Within r²SCAN on HSE06 geometries, a substitutional F impurity at the O site neighboring a substitutional Y impurity at the Hf site in polar orthorhombic HfO2 in Pca2_1 (charge +1, spin 1/2, on the O site with 3 Hf at a mean 2.10 Å, about C1 symmetry, nucleus: O with 3 Hf at 2.09 to 2.17 Å, 2.7 Å from the atom with the most spin) (remark: the electron may be partly the host's own; in a test radical the isotropic part was over 25% off the all-electron value) is found to have a ¹⁷O isotropic hyperfine coupling constant of -10.2 MHz and a ¹⁷O dipolar hyperfine coupling T (A∥ = a_iso + 2T) of -10.1 MHz.
Within DFT-PBEsol, the band of the bend of CH bonded to two C and Hf (mixed with the C-C stretch of CH bonded to two C and Hf; umbrella of CH3 bonded to N; the highest in wavenumber of 6 such; 3 modes per cell) at the reacting site before the step O-Hf(C5H5)(NMe2)(OH)* + H2O → O-Hf(C5H5)(OH)2* + HNMe2 (earlier: HfCp(NMe2)3 binds at O-H and loses NMe2 as HNMe2, then H2O replaces the grafted group's NMe2 with OH, releasing HNMe2) on α-cristobalite SiO2(101) with 4.9 single silanols per nm² (1.6 nm² cell) (remark: not checked against measurements) is found to have an infrared band strength per cell for out-of-plane polarisation of 1.2 km/mol.
A Cl atom (in Cl2Ti; bonded to Ti; accepting an H bond from O; one of 2 alike) of the adsorbed product of the step O-H* + O-TiCl3* → (O)2TiCl2* + HCl (earlier: TiCl4 binds at O-H and loses Cl as HCl) on hydroxylated (0001) surface of α-Al2O3 with a bridging OH density of 15.3 nm⁻² (coverage 0.73 per nm²) was studied in r²SCAN ΔSCF on r²SCAN+rVV10 geometries (remark: not checked against measurements; the product may have lower forms), where its Cl 2p3/2 binding energy shift relative to Cl bonded to Ti in gas-phase TiCl4 equals -3.71 eV, its Cl 2p3/2 binding-energy shift excluding final-state relaxation, relative to Cl bound to Ti in gaseous TiCl4 equals -2.97 eV and its final-state effect on the Cl 2p3/2 core-electron binding energy shift from Cl bonded to Ti in gaseous TiCl4 equals -0.74 eV.
Within r²SCAN ΔSCF on r²SCAN+rVV10 geometries, an O atom (in C8H20N2OTa; bonded to H and Ta, and to Ga of the surface) of the adsorbed product of the step O-Ta(NtBu)(NEt2)2* + H2O → O-Ta(NtBu)(NEt2)(OH)* + HNEt2 (earlier: Ta(NtBu)(NEt2)3 binds at O-H and loses NEt2 as HNEt2) on amorphous InGaZnO4 surface at a coverage of 6.9 OH per nm² (coverage 0.86 per nm²) (remark: not checked against measurements; one small patch, and a learned potential made the glass; the surface is metastable, as it has a lower form; the product may have lower forms) is found to have an O 1s binding energy shift relative to O bonded to 2 H in gas-phase H2O of -3.01 eV, an O 1s binding-energy shift excluding final-state relaxation, relative to O coordinated to 2 H in gaseous H2O of 0.10 eV and an electronic relaxation part of the oxygen 1s XPS shift, referenced to O attached to 2 H in H2O vapour of -3.11 eV.